rutile GeO2 [P42/mnm], Ga on Ge's site next to Si on Ge's site, charge 0, spin 1/2, about Cs symmetry, nucleus: Ge with 6 O at 1.88 to 1.93 Å, 4.29 Å from the atom with the most spin | r²SCAN on HSE06 geometries | ⁷³Ge NQCC (eQV_zz/h) 13.8 MHz | net unpaired spin inside the atomic Voronoi polyhedron -0.001 electrons